DFT results

HSE06 gives HfTa2Te6 (space group C2/m, No. 12) a largest unsigned sphere-projected magnetic moment among tantalum sites of 0.44 μB.
HSE06 gives NaVO(AsO4) (space group P21/c, No. 14) a largest unsigned sphere-projected magnetic moment among vanadium sites of 0.73 μB.
HSE06 predicts that ZnMnTa2O8 (space group C2) has a largest unsigned sphere-projected magnetic moment among manganese sites of 2.58 μB.
HSE06 predicts that PbNi2F6 (space group P-31m) has a largest unsigned sphere-projected magnetic moment among nickel sites of 1.76 μB.
HSE06 gives Sr2MgTcO6 (space group Fm-3m, No. 225) a largest unsigned sphere-projected magnetic moment among technetium sites of 0.55 μB.
HSE06 gives VBr2Cl (space group Cmcm, No. 63) a largest unsigned sphere-projected magnetic moment among vanadium sites of 1.74 μB.
HSE06 predicts that FeIrCl6 (space group P-31c, No. 163) has a largest unsigned sphere-projected magnetic moment among iron sites of 4.10 μB.
HSE06 gives Sr3Co2RhO9 (space group C2, No. 5) a largest unsigned sphere-projected magnetic moment among cobalt sites of 2.90 μB, a largest unsigned sphere-projected magnetic moment among rhodium sites of 1.36 μB and a largest unsigned sphere-projected magnetic moment among oxygen sites of 0.27 μB.
HSE06 gives CuMn2(PO4)3 (space group P-1, No. 2) a largest unsigned sphere-projected magnetic moment among manganese sites of 3.29 μB and a largest unsigned sphere-projected magnetic moment among copper sites of 0.81 μB.
HSE06 gives Ac3Zn2CoO9 (space group P-3m1, No. 164) a largest unsigned sphere-projected magnetic moment among cobalt sites of 1.11 μB and a largest unsigned sphere-projected magnetic moment among oxygen sites of 0.26 μB.
HSE06 predicts that NaTiSe2 (space group R-3m) has a largest unsigned sphere-projected magnetic moment among titanium sites of 0.86 μB.
HSE06 predicts that Ra3Pa2O7 (space group I4/mmm) has a largest unsigned sphere-projected magnetic moment among protactinium sites of 0.75 μB.
HSE06 gives NaFeO3 (space group R-3) a largest unsigned sphere-projected magnetic moment among iron sites of 2.69 μB.
HSE06 predicts that CaSbCl6 (space group C2/m, No. 12) has a largest unsigned sphere-projected magnetic moment among antimony sites of 0.19 μB and a largest unsigned sphere-projected magnetic moment among chlorine sites of 0.11 μB.
HSE06 predicts that SrGdCoO4 (space group I4mm, No. 107) has a largest unsigned sphere-projected magnetic moment among gadolinium sites of 6.88 μB.
HSE06 predicts that ZnNiGeO4 (space group Cmcm, No. 63) has a largest unsigned sphere-projected magnetic moment among nickel sites of 1.73 μB.